First-principles data

HSE06 predicts that interstitial C near the interface between nitrided SiO₂ and the polar faces of 4H-SiC (2.2 Å into the amorphous SiO2 from interface 2, the C face, (000-1), of 4H-SiC against nitrided SiO2, bonded to 1 O + 1 Si at charge +2, bonded to 1 O + 2 Si at charge -2) (remark: one site in one model; a metastable level; includes a wider rearrangement of the stack; not converged with the cell's size; this method missed its lab check) has a trap energy ET − EV for the +2/+1 transition, with EV of 4H-SiC of 1.53 eV, an ε(+2/+1) relative to the conduction band minimum of 4H-SiC, measured downward of 1.60 eV, a +2/+1 trap level above the valence band edge of amorphous SiO₂ of 3.82 eV and a trap level (+2/+1) below EC of a-SiO₂ of 3.65 eV.